Task: estimate the r²SCAN result for tetragonal calcium carbide(110) surface (10.8 Å film).
Answer: ionization potential 5.18 eV